First-principles data

Calculations on InGaAl6N8 in Pm (-1.2% uniaxial strain along [010]) with PET-MAD-S 1.6 (machine-learned potential) yield a volume per atom of 11.1 Å3/atom.